Calculated properties

a-InGaZnO4, O atom (bonded to 1 Ga and 3 Zn at 1.86 to 2.03 Å), pristine structure from quench run 7 | r²SCAN (remark: such values missed their lab check; a learned potential made the glass) | electric quadrupole coupling constant C_Q of the O-17 nucleus: -2.74 MHz | ηQ: 0.81